DFT results

Pt7Sn3 [C2/m] by PBEsol => bulk modulus 192 GPa
(100)-oriented MoNiSi surface [Pnma, no. 62], 11.9 Å thick film by r2SCAN => mean distance to the nearest neighbour 2.349 Å, distance between the film's outermost nuclei 11.60 Å, shortest distance between two atoms 2.194 Å
calcium indate (CaIn2O4) [Cmcm, no. 63], neutral calcium-site vacancy, 28 atoms per supercell by HSE06 (remark: doubtful) => calculated widest gap near the Fermi level 1.352 eV; vs experiment: undoped CaIn2O4 (Pnma): band gap 3.2 eV (powder, approximate, RuO2-loaded photocatalyst)
(010)-oriented CdHg2Se3 surface [Cc, no. 9], 13.0 Å thick film by PBEsol => surface energy 0.26 J/m2
chromium diphosphide (CrP2) [C2/m, no. 12] by HSE06 => density of states within about 0.2 eV of the Fermi level 0.102 states/eV per atom
In8N4P2SbAs [P1, no. 1] by r2SCAN => volume 21.6 Å³/atom
HfZrPtSe6 [Cm, no. 8], ultrathin sheet, 2 layers thick by mBEEF => ionization energy 5.84 eV
(110)-oriented Ta2SnO6 surface [C2/m, no. 12], 10.6 Å thick film by HSE06 => mean distance to the nearest neighbour 1.918 Å, distance between the film's outermost nuclei 10.63 Å, shortest distance between two atoms 1.730 Å
beta-cobalt, substitutional scandium atom, substituted fraction x = 1/27 by PBEsol => density of states within about 0.4 eV of the Fermi level 1.118 states/eV per atom, spin polarisation near the Fermi level -59.29 %, largest spin moment on one atom 1.659 μB
L21 Ni2MnSn by PBEsol => net magnetic moment 0.98 μB/atom; vs experiment: saturation moment per atom 1.05 μB (L21, spontaneous magnetisation at 4.2 or 5 K)
LiLuNiSn [F-43m] by r2SCAN => lattice constant a 6.420 Å
Sb2SnSe5 [P1, no. 1], neutral selenium-site vacancy (site 2 of 5), vs. pure elements, 32 atoms/cell by MACE-MPA-0+D3(BJ) (machine-learned potential) => formation energy 1.09 eV
Zr6NO [R-3], S substituting for N, 1 in 4 by PBEsol => density of states within about 0.4 eV of the Fermi level 0.667 states/eV per atom
Na2HOBr [P21/m] by HISS+SOC => calculated band gap 5.33 eV
TaV4Pd [Cmmm, no. 65] by r2SCAN => mean distance from Ta to its 8 nearest neighbours 2.676 Å
(110)-oriented HfRuCoAl surface [F-43m, no. 216], 8.6 Å thick film by r2SCAN => density of states within about 0.2 eV of the Fermi level 0.530 states/eV per atom